Computed values

r²SCAN gives a (010) film of SrSn2Se3 (about 11 Å thick (on the ordered crystal's own axes), with Te for the outermost Se) (remark: doubtful: this method may have relaxed the cell to another structure than the given one) an ionization potential of 4.96 eV.